crystal & symmetry & theory & remark & transverse speed of sound in a polycrystal [km/s] & elastic Debye temperature [K] \\
\hline
Sc8Zr2ZnHg & I4/mmm, tetragonal & MACE-MPA-0 (machine-learned potential) & - & 2.529 & 293.3 \\
EuMn2Bi2 & P-3m1, trigonal & r²SCAN & not the ground state & 1.691 & 180.3 \\
CaLuNO & Pmma, orthorhombic & PBEsol & - & 2.683 & 356.8 \\
CuNb3O8 & C2/c & PBEsol & - & 2.940 & 436.8 \\
ordered Al0.5Ga1.5O3 & Cm, monoclinic & PBEsol & - & 3.820 & 583.6 \\
Ga4P2AsSb & P-42m, tetragonal & r²SCAN & - & 3.104 & 361.0 \\
SrZn2O3 & Immm & PBEsol & - & 3.085 & 446.3 \\
Ga2Al4P3As3 & P-4m2 & PBEsol & - & 3.489 & 415.2 \\